{"compound": "adsorbate-free Ir (111) facet", "system": "surface Ir atom (bonded to 9 Ir, and to O of the adsorbate; level with the adsorbate-free surface's top heavy atom; one of 2 alike) beside intact adsorbed W(CO)6, θ = 0.98 nm⁻²", "method": "r2SCAN ΔSCF on r2SCAN+rVV10 geometries", "remark": "its lab check passed, but had no case like this; at best metastable, as a reacted form is lower", "BE(Ir 4f7/2) relative to the Fermi edge with single-line experimental calibration [eV]": 60.58, "Ir 4f7/2 binding energy shift relative to the substrate peak [eV]": -0.23, "Ir 4f7/2 XPS shift due to initial-state effects, measured from the substrate's own peak [eV]": -0.24, "final-state contribution to the Ir 4f7/2 core-level shift relative to the substrate peak [eV]": 0.01}